First-principles data

compound	symmetry	system	functional	remark	result
ordered In0.5Al0.5P	P-4m2, #115	substitutional Hf on the In site (Hf_{In})	r²SCAN with HSE06 band edges + a polaron self-interaction correction	such peaks were too low in GaN; this method missed its lab check on levels	emission peak if radiative (hole capture at charge 0) 1.54 eV
alpha-Al2O3	R-3c, #167	Mo interstitial defect (Mo_{i}), μ_tot(q = +5) = 1 μB, μ_tot(q = +4) = 2 μB	HSE06	the same atoms are lower as another defect; an unsure charge correction; such values missed their lab check	relaxation energy (charge +5, from the geometry of charge +4) 1.06 eV; Huang Rhys factor (charge +5, from the geometry of charge +4) 12; effective phonon energy (charge +5, along the +5/+4 configuration coordinate) 77 meV; relaxation energy (charge +4, from the geometry of charge +5) 1.10 eV; Huang Rhys factor (charge +4, from the geometry of charge +5) 13; effective phonon energy (charge +4, along the +5/+4 configuration coordinate) 78 meV
amorphous Ga-Zn oxide (Ga:Zn = 1:1)	-	Ga atom (bonded to 4 O; 3.28 Å from the defect) at interstitial H (charge -1; as H on metal; nearest metals Zn at 1.6 Å, Zn at 1.8 Å, Ga at 2.9 Å, Zn at 3.2 Å and Zn at 3.3 Å)	LAK on r²SCAN geometries	such values missed their lab check; a learned potential made the glass; usually not the lowest form at this charge; the sign means little, as η is near 1	quadrupole coupling C_Q of ⁷¹Ga 14.0 MHz
homogeneous gas-phase protolytic reaction between Nb(NH2)2F3 and NH3 producing Nb(NH2)3F2 and HF	-	-	CCSD(T)//ωB97X-D3(BJ)	the same calculation in ωB97M-V missed its lab check on transition metals' reaction enthalpies	reaction enthalpy at 298 K 81.1 kJ/mol
anatase-type TiO2 with Ti-site co-doping by 2 La and 1 W per 16 formula units	-	most stable configuration found, fully relaxed cell, P1 symmetry	PBEsol	not checked against measurements	lowest zone-center optical phonon (48-atom cell, no LO-TO splitting) 51 cm-1; highest zone-center optical phonon (48-atom cell, no LO-TO splitting) 928 cm-1
GaF3 in the amorphous phase	-	reaction Ga(HCOO)* + F* + HCOOH(g) → Ga(HCOO)2* + HF(g) at a top Ga atom (originally bonded to 5 F), 1.39 nm² surface cell	r²SCAN+rVV10	not checked against measurements; one site of one small amorphous model	reaction energy of the ligand's uptake -0.28 eV
bond scission of adsorbed BH2F that gives BH2* and F* on platinum (111)	-	-	optB88-vdW//rev-vdW-DF2	the same calculation in rev-vdW-DF2 missed its lab check; only an estimate, as no saddle converged; a reactant or product has no intact minimum	energy of the transition state relative to the gas-phase reactant -0.09 eV
(101) surface of α-cristobalite SiO2 with a single-silanol density of 4.9 per nm²	-	one impact of a neutral 50 eV Ar atom, normal incidence, impact parameter 0.60 Å to H (0.1 Å above the top) and 1.31 Å to O (0.3 Å below the top), slab at 0 K	r²SCAN+rVV10 on r²SCAN geometries	not checked against measurements; a longer run might end differently; the slab is thin for this impact; one trajectory, not a mean	lasting energy change (of the relaxed slab holding the Ar and whatever left it, at rest, over the untouched slab and the free projectile) 6.52 eV
amorphous phase of In-Ga-Zn-O with 1:3:2 cation stoichiometry	-	O atom (bonded to 2 Ga and 1 Zn; 3.01 Å from the defect) at an O vacancy (charge +2; the missing O was bonded to 2 Ga and 1 Zn; nearest metals Ga at 1.9 Å, Zn at 2.6 Å, Ga at 2.6 Å, Ga at 3.3 Å and Zn at 3.4 Å)	r²SCAN	not checked against measurements; a learned potential made the glass; without the cell's charged background, about 0.2 eV higher per unit of positive charge; with the core hole its sign may differ	initial-state O 1s binding-energy shift (relative to its element's mean in the defect-free film) -0.26 eV; initial-state O 1s binding-energy shift (relative to the same atom without the defect) -0.01 eV
gas-phase reaction Rh(acac)(cod) + CH3CH2I → Rh(C2H5)(acac)(cod)I	-	acac: acetylacetonate, cod: 1,5-cyclooctadiene	PBE0-D3(BJ)//ωB97X-D3(BJ)	the same calculation in ωB97M-V missed its lab check on activation energies; backside and radical paths weren't searched	activation enthalpy at 298 K (from separated reactants, singlet path) 129.4 kJ/mol
P21/c HfO2 with 6.25% of the cations replaced by Si and 6.25% by Sn	-	stress-free, Hf28Si2Sn2O64 SQS supercell, one configuration	r²SCAN+rVV10	-	effective coordination number of O 3.1; mean bond length of O 2.073 Å
transition state of the gas-phase oxidative addition Ir(EtCp)(CO) + CH4 → IrH(EtCp)(CH3)(CO)	-	triplet pathway	ωB97X-D3(BJ)	-	C-H distance (breaking bond) 1.58 Å; C-H Mayer bond order (breaking bond) 0.36; Ir-C distance (forming bond) 2.23 Å; Ir-C Mayer bond order (forming bond) 0.56; Ir-H distance (forming bond) 1.60 Å; Ir-H Mayer bond order (forming bond) 0.63
CH2OH* → CHOH* + H* on Al/Cu-terminated θ-CuAl2(101)	-	-	harmonic transition-state theory on rev-vdW-DF2	this method missed its lab check on barriers	log10 of the forward rate constant in s⁻¹ (200 °C) -0.4; log10 of the forward rate constant in s⁻¹ (300 °C) 1.9; log10 of the forward rate constant in s⁻¹ (400 °C) 3.5; log10 of the backward rate constant in s⁻¹ (300 °C, per site at unit coverages) 6.2
GaN	-	Li-Li pair (Li_{Ga}–Li_{i}), charge -1, atom: Li with 4 N at 1.85 to 2.23 Å and 1 Li at 1.92 Å, part of the defect	PBEsol ΔSCF on r²SCAN geometries	such values missed their lab check, which had only other elements	core-level Li 1s binding-energy shift (relative to Li on Ga's site at charge -2) 1.07 eV
aqueous cleavage of the Si-O bond of Si(SiH3)3-OH (a cluster model of silicon) by acid hydrolysis with H3O⁺	-	3 additional explicit H₂O, etchant at 1 mol L⁻¹, alternative pathway (direct, no adduct) rather than the lowest found	ωB97M-V/C-PCM//B3LYP-D4	this method missed its lab check; probably too high, as the hydronium must stay beside the bond	Gibbs energy barrier at 25 °C (largest rise from the reactants or any minimum reached first) 91.9 kJ/mol
a-Al2O3/a-SiO2 stack	-	O atom (bonded to 2 Al at 1.71 to 1.76 Å with an angle of 128°; 3.6 Å from the defect's centre; 3.6 Å into the amorphous Al2O3 from the other interface) at an O vacancy (charge -2; 4.4 Å into the amorphous Al2O3 from the interface) in a stack	HSE06 ΔSCF	atoms' shifts narrowly missed their lab check; one small model of the interface; includes a wider rearrangement of the stack	core-level O 1s binding-energy shift (relative to the same atom without the defect) -2.47 eV